Calculated properties

Compound  Space group  Case  Functional  Remark  Result
Zn4SeS3  P-43m  Mn on Zn's site, in the growth that favours it most  r2SCAN with HSE06 band edges  -  formation energy at the VBM for charge state +1 0.02 eV; formation energy at the VBM for charge state 0 0.15 eV
RbBiF6  R-3  holes  HSE06 + spin-orbit coupling  The holes are so heavy that they may hop rather than move in bands, which the calculation assumes  maximum PF/τ at room temperature 11 ×10¹⁰ W/(m K² s); maximum PF/τ at 600 K 11 ×10¹⁰ W/(m K² s); maximum PF/τ at 900 K 11 ×10¹⁰ W/(m K² s)
ordered PbZr0.75Ti0.25O3  P1  Nb dopant on a Zr site (Nb_Zr), Wyckoff position 1a at (0.14, 0.69, 0.37), chemical potentials most favourable to the defect  r2SCAN with HSE06 band edges  -  E_form (EF at midgap) -0.47 eV
YPdPtAl  P63mc  -  r²SCAN  -  EFG tensor eigenvalue Vzz for Pt -1.48 ×10²¹ V/m²; asymmetry parameter η of the Pt EFG tensor 0.00
Sr2TiO(PO4)2  Cc  interstitial Ti  r2SCAN with HSE06 band edges  further charges may be stable  classical hole capture barrier (q = +3) 0.59 eV
NiMn4O8  C2/m  -  r2SCAN+U shifted to the HSE06 gap  -  lowest photon energy with direct absorption coefficient α_dir ≥ 10 μm⁻¹ 4.11 eV
film of cubic GaP(110) on rhombohedral GeSb2Te4(0001)  -  -  r2SCAN+rVV10 with HSE06 band edges  this method missed its lab check  ΔEc (GaP relative to GeSb2Te4) 1.30 eV
BaGeOF4  Pbcm  interstitial O  r2SCAN with HSE06 band edges  -  (2+/+) level relative to the valence band maximum 0.12 eV
CsFeMo2O8  P-3m1  -  r2SCAN + spin-orbit coupling  -  Fe orbital moment for magnetization along the a axis 0.010 μ_B; orbital moment per Fe atom for M ∥ [0.50 1 0.08] 0.010 μ_B
MgAl2SiN4  I-42m  -  r²SCAN  -  powder SHG coefficient 0.27 pm/V; largest second-harmonic generation d coefficient for all-parallel polarisations 0.36 pm/V; Miller's ratio 0.008 pm/V
Ge3TeSe2  P3m1  Te vacancy  HSE06  further charges may be stable  (2+/2-) level relative to the valence band maximum 0.01 eV; (2+/2-) level's depth below the conduction band minimum 0.69 eV
Pb4Pt  P4/nbm  -  r²SCAN  -  EFG tensor eigenvalue Vzz for Pt 6.96 ×10²¹ V/m²; asymmetry parameter η of the Pt EFG tensor 0.00
FeRh4CuAl2  P4/mmm  -  r2SCAN + spin-orbit coupling  -  Fe orbital magnetic moment (spin quantization axis along c) 0.059 μ_B; Rh orbital magnetic moment (spin quantization axis along c) 0.021 μ_B; Fe orbital moment for magnetization along the a axis 0.048 μ_B; Rh orbital moment for magnetization along the a axis 0.025 μ_B
CuRh2Ni  I-4m2  -  r2SCAN + spin-orbit coupling  -  orbital moment per Ni atom for M ∥ [0.22 0 1] 0.037 μ_B; Ni orbital moment for magnetization along the b axis 0.026 μ_B
HoGG garnet  -  600 K  r²SCAN  -  κL 3.5 W/m-K; κph with boundary scattering for 100 nm grains 2.4 W/m-K; phonon thermal diffusivity Dph 1.1 mm²/s
elemental silicon  -  N on a lattice site (N_Si)  HSE06  -  no-phonon line energy for electron trapping by the defect in charge state +1 0.81 eV; reorganisation energy λ for electron capture by a centre of charge +1 0.29 eV; average phonon energy for electron capture in charge state +1 20 meV; HR factor S, lower limit (e⁻ capture, charge state +1) 15.0; classical electron capture barrier for charge state +1 0.23 eV; PL band maximum ħω_max for radiative capture of a CBM electron in charge state +1 0.52 eV
Sn2Mg5Ba  Immm  -  r²SCAN  -  average net Bader charge per Mg atom 0.99 e
hexagonal Ge2Sb2Te5  P-3m1  holes  r2SCAN + spin-orbit coupling  The undoped crystal's own electrons and holes change the coefficient by 10 μV/K or more up to 10¹⁹ per cm³ at 300 K, up to 10²⁰ at 600 K and up to 10²⁰ at 900 K, and the second set's often at heavier doping and lower temperature too. Those values, of which some even have their sign reversed, hang on the gap, and on giving electrons and holes the same relaxation time. r2SCAN usually makes a gap too narrow  Seebeck coefficient S at T = 600 K and doping concentration 1e+18 cm⁻³ 16 μV/K; Seebeck coefficient S at T = 600 K and doping concentration 1e+21 cm⁻³ 26 μV/K
AuMg3Ba  P21/m  Mössbauer hyperfine parameters of 197Au  r²SCAN  -  quadrupole splitting (QS) at the Au site 2.60 mm/s; EFG tensor eigenvalue Vzz for Au 21.6 ×10²¹ V/m²; asymmetry parameter η of the Au EFG tensor 0.94
GaWCo2  P4/mmm  -  r²SCAN  The state that began with all its spins parallel has lost its moments, and lies 71 meV per spin above this order in r2SCAN, which is far less than parallel spins do in the model. So its spins don't follow the model, and none of these values can be relied on  largest spin-wave velocity 110 km s⁻¹
niningerite (magnesium monosulfide)  -  Cu dopant on a Mg site (Cu_Mg), at the allowed chemical potentials that minimize its formation energy  r2SCAN with HSE06 band edges  -  formation energy at the VBM for charge state +1 0.35 eV
IrCr2N  R3m  -  r2SCAN + spin-orbit coupling  -  magnetocrystalline anisotropy constant 1.41 MJ/m³; anisotropy energy E_ani 0.20 meV per magnetic atom
Y3Fe7Al2  R-3m  -  r2SCAN + spin-orbit coupling  -  Al orbital magnetic moment (spin quantization axis along c) -0.001 μ_B; Al orbital moment for magnetization along the a axis -0.003 μ_B
Zn3Co2Ti3  P-62m  -  r²SCAN  -  Néel point 179 K; mean-field transition temperature TMF 279 K; energy span of the magnon dispersion 278 meV; largest spin-wave velocity 65 km s⁻¹; spin-wave velocity along the slowest direction 27 km s⁻¹
InAu2Ti2  P4/mbm  -  r²SCAN  -  EFG tensor eigenvalue Vzz for Au -10.8 ×10²¹ V/m²; asymmetry parameter η of the Au EFG tensor 0.00
mercury(II) hydroxide nitrate  P21/c  Hg self-interstitial (Hg_i), assuming phase equilibrium with the bulk decomposition products  r2SCAN+rVV10 with HSE06 band edges  further charges may be stable  formation energy at the VBM for charge state +1 0.12 eV
BeAu2  I4/mmm  Mössbauer hyperfine parameters of 197Au  r²SCAN  -  quadrupole splitting (QS) at the Au site 0.23 mm/s; EFG tensor eigenvalue Vzz for Au 2.14 ×10²¹ V/m²; asymmetry parameter η of the Au EFG tensor 0.00
CuNb3O8  P21/c  interstitial H  DD-RSH-CAM  further charges may be stable  (+/0) level relative to the valence band maximum 1.91 eV; (+/0) level's depth below the conduction band minimum 0.63 eV
ZnRhNi  P-3m1  -  r2SCAN + spin-orbit coupling  -  magnetocrystalline anisotropy constant -0.30 MJ/m³; anisotropy energy E_ani -0.070 meV per magnetic atom
gallium orthoniobate  C2/m  Nb on the Ga site (Nb_Ga)  r2SCAN with HSE06 band edges  further charges may be stable  emission FWHM at room temperature for hole capture in charge state +1 0.56 eV
ordered Mg1.5Zn3.5Au  R-3m  -  r²SCAN  -  EFG tensor eigenvalue Vzz for Au -6.69 ×10²¹ V/m²; asymmetry parameter η of the Au EFG tensor 0.00; modulus of the gold nuclear quadrupole coupling e²Qq/h 88.5 MHz; frequency of the uppermost Au NQR line 44.3 MHz
IrSr2N  P4/mmm  -  r2SCAN+rVV10  -  modulus of the iridium nuclear quadrupole coupling e²Qq/h 1121 MHz; frequency of the uppermost Ir NQR line 560 MHz